Calculated properties

| formula | space group | system | experimental value | functional | result |
|---|---|---|---|---|---|
| Nb3Ru2Mo4 | P-3m1, No. 164 | - | - | PBEsol | Hill-averaged shear modulus GH 98.69 GPa; Young's modulus (Voigt–Reuss–Hill average) 262.2 GPa; single-crystal elastic constant C11 376.9 GPa; single-crystal elastic constant C12 179.3 GPa; single-crystal elastic constant C13 200.1 GPa; single-crystal elastic constant C33 379.8 GPa |
| MgLaCu2 | P63/mmc, No. 194 | - | - | PBEsol | V/N 20 Å³/atom |
| RbHgBiBr6 | P312, No. 149 | - | - | MACE-MPA-0 (machine-learned potential) | Hill-averaged shear modulus GH 4.06 GPa; Young's modulus (Voigt–Reuss–Hill average) 10.59 GPa; single-crystal elastic constant C11 21.54 GPa; single-crystal elastic constant C12 11.05 GPa; single-crystal elastic constant C13 6.53 GPa; single-crystal elastic constant C33 7.12 GPa |
| ordered GaSb0.5P0.5 | P-4m2, No. 115 | - | - | r2SCAN | V/N 24 Å³/atom |
| GaSb | - | (110) in-plane biaxial strain of -3% | unstrained GaSb (zinc blende, F-43m): density 5.6146 g/cm³ (300 K, X-ray density) | r2SCAN | ρ 5.756 g/cm³; average nearest-neighbor distance ⟨dNN⟩ 2.602 Å; distance from gallium to the closest atom in its first coordination shell 2.602 Å; longest Ga–neighbour distance in the first coordination sphere 2.637 Å; strain along the (110) plane normal 1.843 % |
| NiMo3Se8 | R-3, No. 148 | - | - | PBEsol | vt (polycrystal) 2.735 km s⁻¹; ΘD (elastic) 342.3 K |
| TiP | R3m, No. 160 | - | - | AM05 | density of states N(E) averaged over approximately EF ± 0.2 eV 0.339 states/eV per atom; Fermi velocity averaged over the Fermi surface 2.805 10⁵ m/s |
| AlSc4InN6 | P3m1 | - | - | AM05 | theoretical band gap Eg 0.4 eV |